First-principles data

HISS+SOC predicts that Ni3IrCa2P4 (P-4m2, no. 115) (16 GPa) has a theoretical energy band gap of 0.0 eV. PET-MAD-S 1.6 (machine-learned potential) gives Hf2TiN (Cmmm) a cell volume per atom of 16 A^3/atom. TM gives GaPd6W (P4/mmm, no. 123) (+2% (100) biaxial strain, out-of-plane dimension fixed) an average DOS within approximately ±0.2 eV of the Fermi level of 0.738 states/eV per atom. r2SCAN predicts that TiCr2AlC2 (P63/mmc) (remark: doubtful) has a cell volume per atom of 11 A^3/atom. PBEsol+D3 predicts that Ga4AlLi3La2 (P-4m2, no. 115) has an average DOS within approximately ±0.2 eV of the Fermi level of 0.625 states/eV per atom. PBEsol predicts that silver antimony sulfide (AgSbS2) (P4mm, no. 99) (remark: without LO-TO splitting) has a highest phonon wavenumber at q = 0 (without LO–TO splitting) of 326 cm^-1. PET-OMAD-S (machine-learned potential) gives Ga4Al2As3Bi3 (P3m1, no. 156) a cell volume per atom of 27 A^3/atom. PET-OMat-S (machine-learned potential) gives ZnNiFe2N (P4/mmm, no. 123) a lowest q = 0 optical phonon frequency ν_opt (minus sign if imaginary) of 121.9 cm^-1. HSE06 predicts that In4HgAs4S (R3m, no. 160) has a theoretical direct gap Eg,dir of 0.332 eV. HSE06 gives Ni5CuAg2Ru4 (Cm, no. 8) (Cm configuration, 44% heteroatomic pairs) a total magnetic moment per atom of 1.1 μB per atom. WC gives InAg3AuNi (P-6m2, no. 187) (remark: doubtful: it includes the strain energy of another functional's geometry) a ΔEf of 0.1 eV atom⁻¹. r2SCAN gives CrZr4N5 (R-3m, no. 166) an average DOS within approximately ±0.2 eV of the Fermi level of 0.290 states/eV per atom, a spin polarization around the Fermi energy of -18.41 % and a highest spin magnetic moment among all atomic sites of 2.567 Bohr magnetons.